Calculations on tetragonal BiOBr in P4/nmm with GGA-PBE (remark: it relaxed far from the starting structure) yield a theoretical least direct gap of 2.71 eV. In experiments on BiOBr (P4/nmm), the smallest direct gap is 3.0 eV (293 K, optical absorption).

Calculations on CaWO4 in I41/a with GGA-PBE yield a lattice constant a of 5.303 Å and a lattice constant c of 11.515 Å. When CaWO4 (I41/a) is measured, a = 5.25, c = 11.39 Å (scheelite).